We ran HISS on a N antisite on the Si site in beta-silicon nitride in P6_3/m, no. 176 (total magnetic moment 1 μB for q = -2 and 0 μB for q = -3) and found that its configuration coordinate displacement ΔQ for the -2/-3 transition is 2.70 amu^½ Å and its ΔR_max between charge states -2 and -3 is 0.50 Å.
When a Zn atom (neighbours O at 1.93, 1.94 and 2.07 Å; H at 1.76 Å; nearest metal In at 2.84 Å; 1.76 Å from the defect) at interstitial H (charge -1; as H on metal; nearest metals Zn at 1.8 Å, In at 1.9 Å, Zn at 2.5 Å, Ga at 2.8 Å and In at 3.1 Å) in low-density non-crystalline InGaZnO4 (mass density 5.53 g/cm³) is calculated with HSE06 ΔSCF on r2SCAN geometries (remark: not checked against measurements; a learned potential made the glass; usually not the lowest form at this charge; without the cell's charged background, about 0.2 eV higher per unit of positive charge), the Zn 2p core-level binding energy shift relative to the Zn average in the defect-free film is -0.19 eV.
When an N atom (in C6H18N3Si; bonded to 2 C and Si, and to Ru of the surface) of reacted SiH(NMe2)3 (split into C6H18N3Si (on Ru) and H (on Ru)) on bare RuAl(110) (coverage 1.00 per nm²) is calculated with RPBE ΔSCF on r2SCAN+rVV10 geometries (remark: its lab check passed, but had no case like this; other products may be lower), the N 1s core-level binding energy (CLBE, Fermi-level reference, aligned to one measured peak) is 398.80 eV.
When a single Cu adatom on Cu(100) with Al in a quarter of its top layer is calculated with RPBE (remark: not checked against measurements; the added element's arrangement is assumed), the adatom migration barrier for hopping in the most favourable direction is 0.544 eV and the barrier for replacement of a surface-layer atom by the adatom (exchange process) is 0.818 eV.
When gaseous RuH2(PF3)3 (name: dihydridotris(trifluorophosphine)ruthenium) is calculated with binary-encounter-Bethe (BEB) theory on Hartree-Fock orbitals with an ωB97M-V threshold (remark: not checked against measurements; Hartree-Fock's electronic state may differ from DFT's), the total cross section for ionization by electron impact at 70 eV is 18.7 Å², the total cross section for ionization by electron impact at 100 eV is 19.9 Å², the total cross section for ionization by electron impact at 200 eV is 18.0 Å², the total cross section for ionization by electron impact at 500 eV is 11.7 Å² and the total cross section for ionization by electron impact at 1000 eV is 7.44 Å².
When a surface Ni atom (bonded to 4 Si, and to 2 C of the adsorbate; 0.2 Å above the adsorbate-free surface's top heavy atom) beside intact adsorbed acetylacetone (enol) on bare (010) surface of NiSi (space group Pnma, b < a and b < c) (coverage 0.89 × 10¹⁴ cm⁻²) is calculated with r2SCAN+rVV10 (remark: the thin slab distorts; the surface is metastable, as it has a lower form), the minimum Ni–Si bond length is 2.27 Å, the largest bond length d(Ni–Si) is 2.34 Å, the closest Ni–C contact distance to the adsorbate is 2.16 Å and the distance from Ni to its farthest bonded C neighbour in the adsorbate is 2.38 Å.
When the (10-11) twin boundary in corundum Al2O3 is calculated with DFT-HSE06 (remark: not checked against measurements; a lower structure may exist; the cut leaves faces that lie above the crystal's plain ones), the separation energy is 3.60 J m⁻².
We ran DFT-HSE06 on interstitial Ga (Ga_i) diffusion in sinoite (disilicon dinitride oxide) (path: the lowest for long-range travel along one line, charge +1) (remark: not checked against measurements) and found that its lowest principal value of the elastic dipole difference, saddle point minus orientation-averaged ground state (positive = expansive) is -3.6 eV, its ΔP2 (ΔP1 ≤ ΔP2 ≤ ΔP3), principal values of the saddle-point elastic dipole minus the orientation-averaged ground-state dipole, positive = expansive is -0.7 eV and its maximum eigenvalue of the elastic dipole difference P_saddle − ⟨Pgs⟩, with ⟨ ⟩ the average over orientations (positive = expansive) is 6.8 eV.
We ran r2SCAN-D4//ωB97X-D3(BJ) on gaseous Mo(C2H4)(CO)2⁻ (doublet, anion of: dicarbonyl(ethylene)molybdenum) and found that its electronic energy of the quartet relative to the doublet is 0.29 eV.
We ran PBEsol on r2SCAN geometries on a Pd-on-N substitution in TiN (titanium nitride) in Fm-3m, no. 225 (element-rich limits at μi = μi(pure element) or where a vacancy formation energy reaches zero, other compounds neglected) (remark: not checked against measurements) and found that its E_sol(Pd), Ti-rich, μ_Pd = E_bulk(Pd) is 4.08 eV and its E_sol(Pd), N-rich, μ_Pd = E_bulk(Pd) is 6.62 eV.
When dissociative electron ionisation of an isolated SiF3(NH3) molecule giving neutral SiF2(NH3), F⁺ and 2 outgoing electrons is calculated with PBE0-D3(BJ)//ωB97X-D3(BJ) (remark: not checked against measurements), the 0 K thermochemical threshold energy is 21.70 eV.
We ran LC-ωPBE + transition-state theory with a kT/h prefactor on a •Si≡Si_2O centre near the interface of Si(001)/SiO2/La:HfO2 (0.4 Å into the Si from interface 4, the lower (001) face of Si against SiO2, total charge 0, reaction: Si• + H2 → Si-H + H) (remark: one path at one site in one model; the released atom ends up bonded, not free; the same calculation in HSE06 missed its lab check) and found that its decadic logarithm of the forward rate constant in 1/s, corrected for zero-point energy, at 125 °C is 1.2, its decadic logarithm of the forward rate constant in 1/s, corrected for zero-point energy, at 400 °C is 6.2, its log10 kr (s⁻¹, ZPE-corrected, T = 125 °C) is -6.3 and its log10 kr (s⁻¹, ZPE-corrected, T = 400 °C) is 1.8.